Calculated properties

| compound | space group | case | measured | method | result |
|---|---|---|---|---|---|
| FNa3Te | R-3m | - | - | r2SCAN meta-GGA | lattice constant a 6.586 Å; lattice constant c 8.072 Å |
| HfS2Te2Zr | - | Hf-site Sc in a sheet, 1/6 substitution | - | r2SCAN meta-GGA | lattice constant a 3.791 Å; lattice constant b 6.641 Å; height between the outermost atoms 3.785 Å; mean distance from the doped site to its 2 nearest neighbours 2.581 Å; change in area per atom -0.257 % |
| PbCl2-type Cl2Sn | - | Sn-site Bi, doped with 25% bismuth | - | r²SCAN+rVV10 | lattice constant a 7.662 Å; lattice constant b 4.595 Å; lattice constant c 9.234 Å; mean distance from the doped site to its 7 nearest neighbours 3.049 Å; change in volume per atom 3.963 % |
| Mg5Sc3 | Cmmm | Sc-site Lu (14-fold site), 1/12 substitution | - | r2SCAN meta-GGA | lattice constant a 7.351 Å; lattice constant b 10.08 Å; lattice constant c 5.006 Å; mean distance from the doped site to its 14 nearest neighbours 3.338 Å; change in volume per atom 0.695 % |
| CoGeHf | P-62c | Co-site Ni (next to 6 Ge and 3 Hf), 1/12 substitution | - | DFT (PBEsol) | lattice constant a 6.632 Å; lattice constant c 6.940 Å; mean distance from the doped site to its 9 nearest neighbours 2.540 Å; change in volume per atom 0.203 % |
| Al3As4Ga5Sb4 | Cm | - | - | r2SCAN meta-GGA | lattice constant a 27.39 Å; lattice constant b 4.184 Å; lattice constant c 7.242 Å |
| Co2Si2Zr | I4/mmm | Si-site In, 1/10 substitution | - | r2SCAN meta-GGA | lattice constant a 3.757 Å; lattice constant c 9.725 Å; mean distance from the doped site to its 5 nearest neighbours 2.448 Å; change in volume per atom 3.355 % |
| Bi2O2S3Sr2 | C2/m | O-site P, 1/6 substitution | - | HSE06 hybrid DFT | lattice constant a 13.19 Å; lattice constant b 3.981 Å; lattice constant c 10.34 Å; mean distance from the doped site to its nearest neighbour 2.497 Å; change in volume per atom 6.708 % |
| Al3Ta2 | Fdd2 | - | - | r2SCAN meta-GGA | lattice constant a 9.144 Å; lattice constant b 13.20 Å; lattice constant c 5.306 Å; density 9.187 g/cm³; mean distance to the nearest neighbour 2.638 Å; shortest distance between two atoms 2.595 Å |
| C3Hf5N3Zr | P3m1 | - | - | r2SCAN meta-GGA | lattice constant a 3.253 Å; lattice constant c 15.92 Å |
| tetragonal BaO4W | - | - | a = 5.6, c = 12.639 Å (H0_4 type, tetragonal, X-ray diffraction) | DFT (PBEsol) | lattice constant a 5.613 Å; lattice constant c 12.53 Å |
| Ga5AlN2P4 | Cm | - | - | r2SCAN meta-GGA | lattice constant a 13.57 Å; lattice constant b 3.630 Å; lattice constant c 8.588 Å |
| TlCuHfSe3 | Cmcm | Cd substituting for Tl, 16.7% Cd | - | r2SCAN meta-GGA | lattice constant a 3.838 Å; lattice constant b 14.57 Å; lattice constant c 10.14 Å; mean distance from the doped site to its 12 nearest neighbours 3.512 Å; change in volume per atom -1.118 % |
| NiTeO | P4/nmm | - | - | DFT (PBEsol) | lattice constant a 3.712 Å; lattice constant c 7.635 Å |
| B2Ni5Y | Immm | Y-site Zr, 1/4 substitution | - | r2SCAN meta-GGA | lattice constant a 3.435 Å; lattice constant b 6.101 Å; lattice constant c 8.293 Å; mean distance from the doped site to its 18 nearest neighbours 2.881 Å; change in volume per atom -1.414 % |
| A15 Cr3Si | - | Cr-site As, 1/24 substitution | - | r2SCAN meta-GGA | lattice constant a 4.500 Å; mean distance from the doped site to its 14 nearest neighbours 2.652 Å; change in volume per atom 1.325 % |